Computed values

Task: estimate the r2SCAN+rVV10 result for K₂ThS₃ (C2/m, monoclinic).
Answer: energy separation ΔE to the next valence band 0.00 eV

Task: estimate the r2SCAN+rVV10 result for BaZn2SnBi (P4/nmm).
Answer: Fermi-level DOS including spin-orbit effects 0.26 per eV per atom

Task: estimate the r2SCAN result for Mg₂Rh₃Sb (Cmmm, orthorhombic).
Answer: ρλ product along the least favorable axis 37.1 ×10⁻¹⁶ Ω m²

Q: What does r2SCAN give for HfNbMnFe (F4̄3m, cubic)?
A: The magnetization M is 0.00 μB per atom.

Q: What does r2SCAN give for Na₄Sc₃CrSe₈ (R3̄m, rhombohedral)?
A: The mean Cr spin magnetic moment including the spin polarization it induces is 3 Bohr magnetons.

Q: What does r2SCAN give for the 121Sb nuclear gamma resonance (NGR) spectrum of Sc₃Hf₃MnSb₂ (P6̄2m, hexagonal)?
A: The Sb isomer shift relative to InSb is 1.93 mm/s, the Sb quadrupole interaction eQV_zz is -0.35 mm/s, the electric field gradient Vzz at Sb is 0.80 ×10²¹ V/m² and the electric field gradient asymmetry η at the antimony nucleus is 0.00.

Task: estimate the r2SCAN result for K₃LuF₆ (C2/m, monoclinic).
Answer: 3p orbital population per K atom (occupied states) 6.0, potassium 3p band centre (filled states only, valence band top at zero) -10.49 eV, 5d orbital population per Lu atom (occupied states) 1.0, lutetium 5d band centre (filled states only, valence band top at zero) -2.44 eV, 4f orbital population per Lu atom (occupied states) 14 and lutetium 4f band centre (filled states only, valence band top at zero) -0.26 eV

Task: estimate the r2SCAN result for SrCa2Pd7Pt2 (R-3m).
Answer: elastic modulus c11 165 GPa, elastic modulus c12 94.0 GPa, elastic modulus c13 88.5 GPa, elastic modulus c33 203 GPa, elastic modulus c44 39.9 GPa and elastic modulus c14 16.0 GPa

Task: estimate the r2SCAN result for Sr₂MgIrO₆ (I4/m, tetragonal).
Answer: elastic modulus c16 3.1 GPa

Q: What does r2SCAN give for NaTl₃(SeO₄)₂ (P3̄m1, trigonal)?
A: The distance between the nearest selenium and oxygen atoms is 1.63 Å, the distance between the nearest sodium and oxygen atoms is 2.43 Å and the distance between the nearest thallium and oxygen atoms is 2.62 Å.

Task: estimate the r2SCAN+U result for Sr2V2OF10 (Cmce).
Answer: g(EF) 0.42 per eV per atom

Q: What does r2SCAN give for La₂IrZn₁₆ (R3m, rhombohedral)?
A: The interband ε2 at 3 eV is 12 and the interband ε2 at 5 eV is 7.6.